Computed values

When Rh(CH2CHCH2)(CO)2* → Rh(CH2CHCH2)(CO)* + CO* on Rh(211) is calculated with rev-vdW-DF2, the Rh-C bond length in the transition state (breaking bond) is 2.36 Å, the magnitude of the imaginary frequency at the transition state in the rigid-slab approximation is 129 1/cm, the net QTAIM charge on the adsorbate in the transition state is -0.38 e and the ZPE difference between transition state and initial state is -0.03 eV.